Simulation summary

DFT (r2SCAN) gives Ni$_{7}$Pd$_{3}$ (C2/m, monoclinic) a μ_0M_s of 0.65 T and a spin polarization P at the Fermi energy of -78 %.

r²SCAN+U predicts that Li$_{3}$Mn$_{4}$PaO$_{12}$ (Im$\bar{3}$, cubic) has a μ_0M_s of 0.74 T.

r²SCAN+U predicts that TlCdMoF$_{6}$ (P$\bar{3}$1c, trigonal) has a μ_0M_s of 0.21 T.

r²SCAN+U gives Li$_{3}$In$_{3}$CrCl$_{8}$ (C2/m, monoclinic) a μ_0M_s of 0.13 T.

r²SCAN+U+rVV10 predicts that CsSrMnBr5 (C2/c) has a μ_0M_s of 0.19 T.

DFT (r2SCAN) predicts that BaCaMg$_{2}$Pd (P4/mmm, tetragonal) has a μ_0M_s of 0.061 T and a spin polarization P at the Fermi energy of 6 %.

DFT (r2SCAN) predicts that Cu$_{2}$MnSe$_{4}$ (Imma, orthorhombic) has a μ_0M_s of 0.23 T and a spin polarization P at the Fermi energy of 30 %.

DFT (r2SCAN) predicts that Ag$_{3}$SiCl$_{2}$F$_{6}$ (C2/m, monoclinic) has a μ_0M_s of 0.059 T and a spin polarization P at the Fermi energy of -57 %.

DFT (r2SCAN) predicts that Y$_{4}$MgRh (F$\bar{4}$3m, cubic) has a μ_0M_s of 0.041 T and a spin polarization P at the Fermi energy of 16 %.

r²SCAN+U gives Ni$_{2}$CoO$_{2}$(BO$_{3}$) (Pbam, orthorhombic) a μ_0M_s of 0.29 T.

DFT (r2SCAN) gives Sc$_{6}$Sn$_{2}$N (Fm$\bar{3}$m, cubic) a μ_0M_s of 0.29 T and a spin polarization P at the Fermi energy of 58 %.

r²SCAN+rVV10 predicts that Y4Sb3 (I-43d) has a μ_0M_s of 0.16 T and a spin polarization P at the Fermi energy of -27 %.

r²SCAN+U gives La2CuFeO6 (C2/m) a μ_0M_s of 0.30 T.

DFT (r2SCAN) gives FeAlAm$_{3}$S$_{7}$ (P6$_{3}$, hexagonal) a μ_0M_s of 0.62 T and a spin polarization P at the Fermi energy of 100 %.

DFT (r2SCAN) gives Hf3NiCu2 (Cmmm) a μ_0M_s of 0.085 T and a spin polarization P at the Fermi energy of 12 %.

r²SCAN+rVV10 predicts that C8H10CuN4O6 (P-1) has a μ_0M_s of 0.044 T.